Computed values

[r2SCAN] amorphous In-Zn oxide (In:Zn = 2:1), O atom (bonded to 2 In and 2 Zn; to 1 In and 3 Zn without the defect; 2.98 Å from the defect) at interstitial H (charge -1; as H on metal; nearest metals Zn at 1.6 Å, Zn at 1.7 Å, In at 2.9 Å, In at 3.3 Å and Zn at 3.6 Å) (remark: such values missed their lab check; a learned potential made the glass; usually not the lowest form at this charge; includes a lasting rearrangement of the glass; the sign means little, as η is near 1): ¹⁷O quadrupolar coupling constant C_Q = -1.91 MHz, EFG tensor asymmetry = 0.99
[LAK on r²SCAN geometries] amorphous Ga-Zn mixed oxide with a molar Ga-to-Zn ratio of 1:1, O atom (bonded to 1 Ga and 2 Zn; 3.07 Å from the defect) at an O vacancy holding one H (charge -1; as H on metal; the missing O was bonded to 1 Ga and 2 Zn; nearest metals Ga at 1.7 Å, Zn at 2.0 Å, Zn at 2.3 Å, Zn at 2.8 Å and Ga at 3.6 Å) (remark: such values missed their lab check; a learned potential made the glass; it may ionize in a larger cell; metals trap two of the electrons): ¹⁷O quadrupolar coupling constant C_Q = 3.38 MHz
[r2SCAN] amorphous In-Ga mixed oxide with a molar In-to-Ga ratio of 1:1, O atom (bonded to 2 In and 1 Ga; to 3 In and 1 Ga without the defect; 3.33 Å from the defect) at interstitial H (charge -1; as a hydroxyl; nearest metals In at 2.4 Å, Ga at 2.6 Å, In at 2.8 Å, Ga at 3.1 Å and Ga at 3.3 Å) (remark: such values missed their lab check; a learned potential made the glass; metals trap two of the electrons, and in HSE06 such forms are almost never as stable as charge +1): ¹⁷O quadrupolar coupling constant C_Q = 5.49 MHz, EFG tensor asymmetry = 0.65
[r2SCAN] amorphous indium gallium zinc oxide with an atomic ratio of In:Ga:Zn = 1:4:1, O atom (bonded to 3 Ga; 2.78 Å from the defect) at an O vacancy (charge +2; the missing O was bonded to 2 Ga and 1 Zn; nearest metals Ga at 2.2 Å, Zn at 2.5 Å, Ga at 2.9 Å, Ga at 3.0 Å and Ga at 3.2 Å) (remark: such values missed their lab check; a learned potential made the glass; includes a lasting rearrangement of the glass): ¹⁷O quadrupolar coupling constant C_Q = 6.67 MHz, EFG tensor asymmetry = 0.42